DFT-PBEsol gives an isolated Cu adatom on Cu(111) with 0.25 ML of Ru substituted into the surface layer (remark: the added element's arrangement is assumed) a distance to the nearest Cu atom (at the easiest hop's saddle) of 2.32 Å, a height above the clean surface's outermost atom (at the easiest hop's saddle) of 1.75 Å, a Bader charge (at the easiest hop's saddle) of 0.09 e and a magnitude of its Hirshfeld spin moment (at the easiest hop's saddle) of 0.00 μB.